Simulation summary

InGaZnO4 in a low-density amorphous state at 5.53 g/cm³, Ga atom (neighbours O at 1.82, 1.85 and 1.87 Å; nearest metal Zn at 2.88 Å; 1.65 Å from the defect) with the most spin in its sphere at an O vacancy (charge +1; the missing O was bonded to 1 In and 2 Ga; nearest metals Ga at 1.7 Å, In at 2.2 Å, Ga at 2.5 Å, Zn at 3.0 Å and Ga at 3.5 Å) by LAK on r2SCAN geometries (remark: a learned potential made the glass; it may ionize in a larger cell; this form is never the stable one in HSE06) -> s-projected atomic spin population (PAW sphere) 0.095 electrons, on-site p spin magnetisation within the PAW radius 0.094 electrons, d component of the site-projected spin magnetisation (PAW sphere) 0.008 electrons
glassy Ga2O3, O atom (neighbours Ga at 1.83 Å (which has 3 O), Ga at 1.88 Å (5 O), Ga at 1.98 Å (5 O); 2.91 Å from the defect) at an O vacancy (charge +1; the missing O was bonded to 3 Ga; nearest metals Ga at 1.9 Å, Ga at 2.3 Å, Ga at 2.5 Å, Ga at 2.7 Å and Ga at 2.9 Å) by r2SCAN (remark: a learned potential made the glass; the structure isn't a minimum in HSE06; this form is never the stable one in HSE06) -> s-projected atomic spin population (PAW sphere) 0.004 electrons, on-site p spin magnetisation within the PAW radius 0.062 electrons